At the DFT-r2SCAN level, oxygen interstitial (O_i) in amorphous In-Ga oxide with In:Ga = 1:5 (peroxide dumbbell when relaxed at charge 0, O–Ga 1.85/2.34 Å at one end, O–Ga 1.96 Å and O–In 2.18 Å at the other) (remark: a learned potential made the glass; not checked against measurements, and a related check on crystals missed; a single hole may be bound too weakly; one site in one model; includes a lasting rearrangement of the glass) shows an effective U parameter (correlation energy) of -0.24 eV.
According to DFT-r2SCAN, O interstitial near the amorphous HfO2/amorphous InGaZn4O7 interface (0.5 Å into the amorphous InGaZn4O7 from interface 1, bonded to 1 Ga + 1 Hf + 1 O at charge 0, bonded to 1 Ga + 1 Hf + 2 Zn at charge -2) (remark: one site in one model; the same calculation in HSE06 missed its lab check) has a spacing of the (q/q−1) and (q+1/q) charge transition levels, U_eff = ε(q/q−1) − ε(q+1/q), at q = -1 of -0.05 eV.
According to HSE06 (relaxed in HSE06), O_i in low-density a-InGaZnO4 (ρ = 5.24 g/cm³) (at a site where it rests at charge 0 as a peroxide ion, with O bonded to Zn at 1.96 Å, Zn at 2.10 Å, In at 2.23 Å, and O bonded to Zn at 2.01 Å, In at 2.32 Å) (remark: a learned potential made the glass; not checked against measurements, and a related check on crystals missed; one site in one model) has an effective U parameter (correlation energy) of -0.69 eV.
According to DFT-r2SCAN, interstitial hydrogen close to the interface between Al2O3 and GaN(0001) (z = 3.7 Å into the a-Al2O3 from interface 1, GaN Ga face (0001) against amorphous Al2O3, coordination 1 O (q = +1) and 2 Al (q = -1)) (remark: one site in one model; its depth differs with its charge; the same calculation in HSE06 missed its lab check) has a spacing of the (q/q−1) and (q+1/q) charge transition levels, U_eff = ε(q/q−1) − ε(q+1/q), at q = 0 of -3.32 eV.
At the DFT-r2SCAN level, a self-trapped-hole peroxide center with net charge +2 in amorphous Ga-Zn mixed oxide ([Ga]:[Zn] = 1:5) (within a few Å of an O atom contributing to the VBM, initially fourfold coordinated by Zn (1.91, 1.92, 2.06, 2.08 Å)) (remark: a learned potential made the glass; not checked against measurements, and a related check on crystals missed; a single hole may be bound too weakly; one site in one model; a lower form of another sort isn't counted; the holes would rather be in the valence band) shows an effective U parameter (correlation energy) of -0.08 eV.
According to DFT-r2SCAN, N on O's site in amorphous In-Zn oxide (In:Zn = 1:3) (at an O site originally bonded to Zn at 1.93 Å, Zn at 2.02 Å, Zn at 2.03 Å, In at 2.11 Å) (remark: a learned potential made the glass; not checked against measurements, and a related check on crystals missed; a single hole may be bound too weakly; one site in one model) has an effective U parameter (correlation energy) of 0.30 eV.
At the HSE06 (relaxed in HSE06) level, an interstitial O2 molecule in amorphous In-Ga-Zn oxide (In:Ga:Zn = 10:1:1) (void-edge site that at charge 0 holds triplet O2 bound end-on to Zn, O–Zn = 2.49 Å, distal O not bonded to a metal) (remark: a learned potential made the glass; not checked against measurements, and a related check on crystals missed; one site in one model; includes a lasting rearrangement of the glass) shows an effective U parameter (correlation energy) of -0.68 eV.
At the DD-PBE0 level, O interstitial in amorphous In-Ga-Zn-O (In:Ga:Zn = 1:4:1) (site whose relaxed geometry at charge 0 is a peroxide anion, cation neighbors In at 2.19 and 2.19 Å for one O, Ga at 1.87 Å and In at 2.27 Å for its partner) (remark: a learned potential made the glass; not checked against measurements, and a related check on crystals missed; a single hole may be bound too weakly; one site in one model; includes a lasting rearrangement of the glass; a lower form of another sort isn't counted) shows an effective U parameter (correlation energy) of -0.82 eV.